DFT-r2SCAN run on rhombohedral Co₂Sn₃S₃ in R3̄ finished: volume = 18.8 Å3/atom
r²SCAN+rVV10 run on tetragonal Cs₂TcBr₅F in I4mm finished: volume = 32.4 Å3/atom
DFT-r2SCAN run on cubic InNb₄S₈ in F4̄3m finished: volume = 20.3 Å3/atom
DFT-r2SCAN run on SrPtGa2 in Cmcm finished: volume = 21.8 Å3/atom